{"formula": "amorphous form of InGaZnO4", "case": "O atom (bonded to 1 In, 1 Ga and 2 Zn; 3.12 Å from the defect) at an O vacancy (charge +2; the missing O was bonded to 1 In and 2 Ga; nearest metals Ga at 1.9 Å, Ga at 2.2 Å, In at 2.3 Å, Zn at 2.8 Å and Zn at 2.9 Å)", "xc": "LAK on r²SCAN geometries", "remark": "such values missed their lab check; a learned potential made the glass", "C_Q (e²qQ/h) of ¹⁷O [MHz]": -2.44}